the gas-phase dissociation TiCl3(OiPr) → TiCl3 + OiPr | PBE0-D3(BJ)//ωB97X-D3(BJ) (remark: not checked against measurements) | bond dissociation energy D_0: 4.02 eV
cleavage of the WCl2–Br bond in gas-phase WCl2Br | B2GP-PLYP-D3(BJ)//ωB97X-D3(BJ) (remark: not checked against measurements; a ground state's spin is unsure) | bond dissociation energy D_0: 3.92 eV
cleavage of the NbOCl–O bond in gas-phase NbO2Cl | B2GP-PLYP-D3(BJ)//ωB97X-D3(BJ) (remark: not checked against measurements) | bond dissociation energy D_0: 6.92 eV
the gas-phase dissociation SbH2Ph → SbHPh + H | B2GP-PLYP-D3(BJ)//ωB97X-D3(BJ) (remark: not checked against measurements) | bond dissociation energy D_0: 2.66 eV
cleavage of the MnF–O bond in gas-phase MnOF | ωB97M-V//ωB97X-D3(BJ) (remark: not checked against measurements; spin-contaminated) | bond dissociation energy D_0: 4.03 eV
cleavage of the YCl2(OH2)–Cl bond in gas-phase YCl3(OH2) | B2GP-PLYP-D3(BJ)//ωB97X-D3(BJ) (remark: not checked against measurements) | bond dissociation energy D_0: 5.61 eV
gas-phase dissociation InCl2(NEt2) → InCl2 + NEt2 | r2SCAN-D4//ωB97X-D3(BJ) (remark: not checked against measurements) | bond dissociation energy D_0: 2.09 eV
cleavage of the PO–O bond in gas-phase PO2 | CCSD(T)//ωB97X-D3(BJ) (remark: not checked against measurements) | bond dissociation energy D_0: 5.10 eV
cleavage of the GeCl2–O bond in gas-phase GeOCl2 | ωB97M-V//ωB97X-D3(BJ) (remark: not checked against measurements) | bond dissociation energy D_0: 3.15 eV
gas-phase dissociation Ru(cod)(CO)2 → Ru(CO)2 + cod, cod: 1,5-cyclooctadiene | PBE0-D3(BJ)//ωB97X-D3(BJ) (remark: not checked against measurements) | bond dissociation energy D_0: 2.75 eV
the gas-phase dissociation InCl(OiPr) → In(OiPr) + Cl | ωB97M-V//ωB97X-D3(BJ) (remark: not checked against measurements) | bond dissociation energy D_0: 2.06 eV
gas-phase dissociation GeH3(NMe2) → GeH2(NMe2) + H | PBE0-D3(BJ)//ωB97X-D3(BJ) (remark: not checked against measurements) | bond dissociation energy D_0: 3.19 eV
SiH(OH) → SiH + OH (gas phase) | PBE0-D3(BJ)//ωB97X-D3(BJ) (remark: not checked against measurements) | bond dissociation energy D_0: 4.95 eV
cleavage of the NbBr3–Br bond in gas-phase NbBr4 | r2SCAN-D4//ωB97X-D3(BJ) (remark: not checked against measurements) | bond dissociation energy D_0: 3.64 eV
gas-phase dissociation ScCl2(NEtMe) → ScCl(NEtMe) + Cl | ωB97M-V//ωB97X-D3(BJ) (remark: not checked against measurements) | bond dissociation energy D_0: 5.32 eV
gas-phase dissociation SnCl(OMe) → SnCl + OCH3 | r2SCAN-D4//ωB97X-D3(BJ) (remark: not checked against measurements) | bond dissociation energy D_0: 3.30 eV
the gas-phase dissociation GaF3(PMe3) → GaF2(PMe3) + F | ωB97M-V//ωB97X-D3(BJ) (remark: not checked against measurements) | bond dissociation energy D_0: 5.60 eV
gas-phase dissociation PH2(OSiMe3) → PH(OSiMe3) + H | ωB97M-V//ωB97X-D3(BJ) (remark: not checked against measurements) | bond dissociation energy D_0: 3.25 eV
the gas-phase dissociation HfCl3(OPh) → HfCl3 + OPh | PBE0-D3(BJ)//ωB97X-D3(BJ) (remark: not checked against measurements) | bond dissociation energy D_0: 4.48 eV
gas-phase dissociation SiMe2(OH)2 → SiMe2(OH) + OH | PBE0-D3(BJ)//ωB97X-D3(BJ) (remark: not checked against measurements) | bond dissociation energy D_0: 5.50 eV
gas-phase dissociation Se(NMe2) → Se + NMe2 | ωB97M-V//ωB97X-D3(BJ) (remark: not checked against measurements) | bond dissociation energy D_0: 2.45 eV
gas-phase dissociation Rh(acac)(C4H6) → Rh(C4H6) + acac, acac: acetylacetonato, ligand: butadiene | r2SCAN-D4//ωB97X-D3(BJ) (remark: not checked against measurements) | bond dissociation energy D_0: 4.55 eV
cleavage of the SnOBr–Br bond in gas-phase SnOBr2 | PBE0-D3(BJ)//ωB97X-D3(BJ) (remark: not checked against measurements) | bond dissociation energy D_0: 2.30 eV
gas-phase dissociation GeH2(PMe3) → GeH2 + PMe3 | CCSD(T)//ωB97X-D3(BJ) (remark: not checked against measurements) | bond dissociation energy D_0: 1.43 eV
cleavage of the SiFBr–H bond in gas-phase SiHFBr | r2SCAN-D4//ωB97X-D3(BJ) (remark: not checked against measurements) | bond dissociation energy D_0: 2.11 eV
RhI(CO)3 → RhI(CO)2 + CO (gas phase) | CCSD(T)//ωB97X-D3(BJ) (remark: not checked against measurements) | bond dissociation energy D_0: 1.42 eV
gas-phase dissociation SiEt → Si + C2H5 | PBE0-D3(BJ)//ωB97X-D3(BJ) (remark: not checked against measurements) | bond dissociation energy D_0: 2.77 eV
gas-phase dissociation PCl2(OiPr) → PCl2 + OiPr | ωB97M-V//ωB97X-D3(BJ) (remark: not checked against measurements) | bond dissociation energy D_0: 3.86 eV
cleavage of the CFBr2–Cl bond in gas-phase CFClBr2 | PBE0-D3(BJ)//ωB97X-D3(BJ) (remark: not checked against measurements) | bond dissociation energy D_0: 3.09 eV
gas-phase dissociation VCp → V + Cp | B2GP-PLYP-D3(BJ)//ωB97X-D3(BJ) (remark: not checked against measurements; a ground state's spin is unsure) | bond dissociation energy D_0: 3.50 eV
cleavage of the WF2–F bond in gas-phase WF3 | r2SCAN-D4//ωB97X-D3(BJ) (remark: not checked against measurements; a ground state's spin is unsure) | bond dissociation energy D_0: 5.75 eV
gas-phase dissociation SiH2(thf) → SiH(thf) + H, thf: tetrahydrofuran | B2GP-PLYP-D3(BJ)//ωB97X-D3(BJ) (remark: not checked against measurements) | bond dissociation energy D_0: 3.22 eV